Calculated properties

Calculations on Au₄BiSb₃Sr₄ [No. 215] with DFT (PBEsol) yield a polycrystalline longitudinal sound velocity of 3.077 km/s, an isotropic aggregate V_S of 1.467 km/s and a θ_D from elastic constants of 161.5 K.
Calculations on Mg₃Ni₂Pd₄Sb₃ [No. 44] with DFT (PBEsol) yield a polycrystalline longitudinal sound velocity of 4.364 km/s, an isotropic aggregate V_S of 1.885 km/s and a θ_D from elastic constants of 251.5 K.
Calculations on Cd₂MgTe₆Zn₃ [No. 1] with DFT (PBEsol) yield a polycrystalline longitudinal sound velocity of 3.524 km/s, an isotropic aggregate V_S of 1.795 km/s and a θ_D from elastic constants of 191.1 K.
With DFT (PBEsol), we obtain for Al₃MoTi₂ [No. 65] a polycrystalline longitudinal sound velocity of 6.927 km/s, an isotropic aggregate V_S of 3.833 km/s and a θ_D from elastic constants of 511.5 K.